{"formula": "S1 Zr2", "sg": "P6₃/mmc", "case": "+1.5% [0001] uniaxial strain", "xc": "PET-OMAD-S (machine-learned potential)", "remark": "without LO-TO splitting", "highest zone-center phonon frequency [cm⁻¹]": 318}
{"formula": "In1 N4 Sc1 Y2", "sg": "Cmmm", "xc": "optB88-vdW", "remark": "without LO-TO splitting", "highest zone-center phonon frequency [cm⁻¹]": 604}
{"formula": "Ga1 Se3 Sn1", "sg": "P3̄1m", "xc": "rVV10", "remark": "without LO-TO splitting", "highest zone-center phonon frequency [cm⁻¹]": 217}
{"formula": "Ag3 K1 Se4 Zr1", "sg": "P4̄3m", "case": "+0.8% [110] uniaxial strain", "xc": "GGA-PBEsol", "remark": "without LO-TO splitting", "highest zone-center phonon frequency [cm⁻¹]": 288}
{"formula": "CsNa2SbSeS3", "sg": "Cm", "xc": "GGA-PBEsol", "remark": "without LO-TO splitting", "highest zone-center phonon frequency [cm⁻¹]": 365}
{"formula": "ordered Mg₀.₅Hg₀.₅Te", "sg": "C2/m", "xc": "PET-MAD-S 1.6 (machine-learned potential)", "remark": "without LO-TO splitting", "highest zone-center phonon frequency [cm⁻¹]": 224}
{"formula": "Cr2 La2 O3 S2", "sg": "I4/mmm", "xc": "r²SCAN", "remark": "not the ground state; without LO-TO splitting", "highest zone-center phonon frequency [cm⁻¹]": 472}
{"formula": "ordered Ga₀.₈Al₀.₂As", "sg": "Imm2", "xc": "GGA-PBEsol", "remark": "without LO-TO splitting", "highest zone-center phonon frequency [cm⁻¹]": 358}
{"formula": "Mg1 S2", "sg": "Pa3̄", "case": "+1% (001) biaxial strain", "xc": "r²SCAN", "remark": "without LO-TO splitting", "highest zone-center phonon frequency [cm⁻¹]": 497}
{"formula": "P2 V3 Zr1", "sg": "I4mm", "xc": "HSE", "remark": "without LO-TO splitting", "highest zone-center phonon frequency [cm⁻¹]": 443}
{"formula": "Ba3 Cu2 Mg2 P4", "sg": "P3̄m1", "case": "in the unit cell of Ba₃Mg₂Cu₂As₄", "xc": "PET-MAD-S 1.6 (machine-learned potential)", "remark": "without LO-TO splitting", "highest zone-center phonon frequency [cm⁻¹]": 318}
{"formula": "CaAg5", "sg": "F-43m", "xc": "GGA-PBEsol", "remark": "without LO-TO splitting", "highest zone-center phonon frequency [cm⁻¹]": 252}
{"formula": "C4 Ge2 Nb1 Si5", "sg": "P3m1", "xc": "r²SCAN", "remark": "without LO-TO splitting", "highest zone-center phonon frequency [cm⁻¹]": 837}
{"formula": "BiSb", "sg": "R3m", "xc": "GGA-PBEsol", "remark": "without LO-TO splitting", "highest zone-center phonon frequency [cm⁻¹]": 117}
{"formula": "Al3W2V", "sg": "P4/mmm", "xc": "r²SCAN", "remark": "without LO-TO splitting", "highest zone-center phonon frequency [cm⁻¹]": 363}
{"formula": "Al2 As4 Ga3 P1", "sg": "R3m", "case": "-0.8% [112̄0] uniaxial strain", "xc": "PET-OMat-S+D3(BJ) (machine-learned potential)", "remark": "without LO-TO splitting", "highest zone-center phonon frequency [cm⁻¹]": 383}